r²SCAN gives Ta4Mo3Os in Pmmm a mass per unit volume of 15.16 g/cm^3, an E_hull (compound itself excluded from the hull) of 13 meV per atom, an atomisation energy per atom of 7.43 eV/atom and a N(E_F) of 0.45 per eV per atom. GGA-PBEsol gives Zr4C3As in P63/mmc a mass per unit volume of 6.89 g/cm^3, an E_hull (compound itself excluded from the hull) of 0 meV per atom and a N(E_F) of 0.31 per eV per atom. LDA gives Mo26Sb in Im-3m, no. 229 a mass per unit volume of 10.59 g/cm^3, an E_hull (compound itself excluded from the hull) of 19 meV per atom and a N(E_F) of 0.59 per eV per atom. r²SCAN gives Y2Te2Se in R-3m a mass per unit volume of 5.13 g/cm^3, an E_hull (compound itself excluded from the hull) of 104 meV per atom and an atomisation energy per atom of 4.82 eV/atom. r²SCAN gives Hf5CsN6 in R-3m, no. 166 a mass per unit volume of 11.50 g/cm^3, an E_hull (compound itself excluded from the hull) of 87 meV per atom, an atomisation energy per atom of 6.75 eV/atom and a N(E_F) of 0.21 per eV per atom. r²SCAN predicts that Sn3Ga16Zn5SbAs23 in P1, no. 1 has a mass per unit volume of 5.36 g/cm^3, an E_hull (compound itself excluded from the hull) of 26 meV per atom, an atomisation energy per atom of 3.09 eV/atom and a N(E_F) of 0.17 per eV per atom. r²SCAN+rVV10 predicts that In2P2O7 in P2_1/c, no. 14 has a mass per unit volume of 4.24 g/cm^3, an E_hull (compound itself excluded from the hull) of 54 meV per atom and an atomisation energy per atom of 5.10 eV/atom. r²SCAN gives Fe9MoSb3 in Ama2, no. 40 a mass per unit volume of 7.51 g/cm^3, an E_hull (compound itself excluded from the hull) of 144 meV per atom, an atomisation energy per atom of 4.11 eV/atom and a N(E_F) of 0.64 per eV per atom. r²SCAN gives Ti6Rb2O13 in C2/m, no. 12 a mass per unit volume of 4.05 g/cm^3, an E_hull (compound itself excluded from the hull) of -15 meV per atom and an atomisation energy per atom of 6.35 eV/atom. r²SCAN+rVV10 gives BaHfS3 in Pnma a mass per unit volume of 5.62 g/cm^3 and an atomisation energy per atom of 5.79 eV/atom. r²SCAN predicts that K6Rb6Cs2Si4Te3F24 in I-4m2, no. 119 has a mass per unit volume of 3.24 g/cm^3, an E_hull (compound itself excluded from the hull) of 5 meV per atom and an atomisation energy per atom of 4.26 eV/atom. r²SCAN gives ZnBaSi in P-6m2, no. 187 a mass per unit volume of 4.78 g/cm^3, an E_hull (compound itself excluded from the hull) of -29 meV per atom, an atomisation energy per atom of 3.19 eV/atom and a N(E_F) of 0.25 per eV per atom.